Calculated properties

r2SCAN + one-dimensional multiphonon theory with HSE06 coupling gives a substitutional Ag impurity at the Ti site in rutile titanium dioxide [#136] (net spin 1 μB at charge -2 and 0 μB at charge -3) (remark: depends on the cell's size; such values missed their lab check badly, and real capture can be far faster) a direct multiphonon-emission cross section for conduction-band electron capture at 300 K, q = -2 of 3.5e-16 cm². PBEsol gives polar Pca2₁ HfO₂ with cation-site Gd and anion-site F fractions of 3.12% and 1.56% respectively (stress-free, one quasi-random Hf31GdO63F cell, single domain, axis 1 the long one and 3 along the polarization as counted from fluorite) (remark: not checked against measurements) a piezoelectric coefficient e33 of -1.33 C m⁻², a piezoelectric coefficient e31 of -1.53 C m⁻², a piezoelectric coefficient e32 of -1.40 C m⁻², a piezoelectric coefficient e15 of -0.23 C m⁻² and a piezoelectric coefficient e24 of 0.67 C m⁻². r²SCAN gives an O atom (bonded to 1 In, 2 Ga and 1 Zn; 2.60 Å from the defect) at an O vacancy holding one H (charge +1; as H on metal; the missing O was bonded to 1 In, 1 Ga and 1 Zn; nearest metals Zn at 2.0 Å, Ga at 2.0 Å, In at 2.5 Å, Ga at 2.7 Å and Ga at 3.1 Å) in am-InGaZnO₄ (remark: such values missed their lab check; a learned potential made the glass) a ¹⁷O quadrupolar coupling constant C_Q of 3.23 MHz and a ηQ of 0.75. optB88-vdW//rev-vdW-DF2 gives the surface reaction CH₃CO_ads → CH₂CO_ads + H_ads on single-crystal Ir(111) (remark: not checked against measurements) a ΔE_rxn (species adsorbed separately) of 0.33 eV.